Computed values

## AlGaInP3 (P6_3mc, No. 186)
r²SCAN results
bulk elastic modulus: 80 GPa

## CuPt-ordered In2PAs (R3m)
GGA-PBEsol results
bulk elastic modulus: 59 GPa

## ordered Hg0.5Zn0.5Te (R3m, No. 160)
Stillinger-Weber (force field) results
bulk elastic modulus: 48 GPa

## Ca2CdMgO4 (P3m1, No. 156)
PET-OMat-S (machine-learned potential) results
bulk elastic modulus: 93 GPa

## wurtzite aluminum monophosphide
GGA-PBEsol results
bulk elastic modulus: 87 GPa
lab value: AlP (F-43m): bulk modulus = 95 GPa

## ordered GeS0.5Se0.5 (Pmn2_1, No. 31)
rev-vdW-DF2 results
bulk elastic modulus: 29 GPa

## C2NbV (P-6, No. 174)
PET-OMat-S (machine-learned potential) results
bulk elastic modulus: 234 GPa

## NiBi2PbO6 (R3)
MACE-MPA-0 (machine-learned potential) results
bulk elastic modulus: 96 GPa